DFT results

GaAs, $\mathrm{Ti_{Ga}}$, charge -1, spin 1, about Td symmetry, nucleus: As with 3 Ga at 2.42 to 2.43 Å and 1 Ti at 2.54 Å, 2.54 Å from the atom with the most spin, mean of 4 alike / DD-PBE0 on HSE06 geometries (remark: the isotropic part lacks core polarization) / ⁷⁵As isotropic hfcc: -41.2 MHz / ⁷⁵As anisotropic hyperfine constant b (A∥ = a + 2b): -1.97 MHz